Computed values

Calculations on FeLa<sub>2</sub>MnO<sub>6</sub> [R-3] (+1% [0001] uniaxial strain) with LDA (remark: not the ground state) yield a magnetic moment per atom of 0.10 Bohr magnetons per atom. With PBE, we obtain for Fe<sub>2</sub>NiRu [P4/mmm] (external pressure of 10 GPa) a magnetic moment per atom of 1.30 Bohr magnetons per atom. Calculations on CoAsP [Pbca] with PBE yield a magnetic moment per atom of 0.00 Bohr magnetons per atom. Calculations on Ag<sub>4</sub>Mn<sub>2</sub>O<sub>5</sub> [Fddd] with r2SCAN yield a magnetic moment per atom of 0.00 Bohr magnetons per atom.